DFT results

| Formula | Case | Theory | Remark | Quadrupole coupling C_Q of ¹¹⁵In [MHz] |
|---|---|---|---|---|
| amorphous InGaZnO4 cooled from the melt at 3 K/ps | In atom (bonded to 5 O and 1 H; to 6 O without the defect; 2.19 Å from the defect) at an O vacancy holding one H (charge +1; as H on metal; the missing O was bonded to 3 In; nearest metals In at 2.1 Å, In at 2.1 Å, In at 2.2 Å, Zn at 2.9 Å and Ga at 3.4 Å) | HSE06 on r²SCAN geometries | such values missed their lab check, which had only other elements; a learned potential made the glass | -223 |